formula  system  theory  remark  lower end of the estimated range of log10 of the oxidised Cu versus SiO2 uptake-rate ratio at 150 °C  lower end of the estimated range of log10 of the oxidised Cu versus SiO2 uptake-rate ratio at 250 °C  upper limit of the base-10 logarithm of the uptake rate on oxidised copper relative to SiO2 at 150 °C  upper limit of the base-10 logarithm of the uptake rate on oxidised copper relative to SiO2 at 250 °C
(100)-oriented Cu2O carrying 5.6 OH/nm² in bridge sites (simulating copper's native oxide) relative to an amorphous SiO2 substrate carrying 4.1 OH/nm²  initial uptake of tricarbonyl(trimethylenemethane)ruthenium after the inhibitor (dimethylamino)trimethylsilane (100 Pa; a full layer wherever it stays), precursor at 10 Pa  transition-state theory on optB88-vdW//r2SCAN+rVV10 (no better than guessing on published processes)  r2SCAN+rVV10 missed its lab check on sticking probabilities; first steps on ideal surfaces, not a film's selectivity; one patch of a glass that a learned potential made; the limits are for a further step that takes 1 s or no time; the reference surface relaxed to a lower form; the slab has a lower form; this approach missed its lab check on selectivity; uptake on SiO2 is rough; uptake on oxidised Cu may be too low  -15.2  -12.2  -10.7  -7.5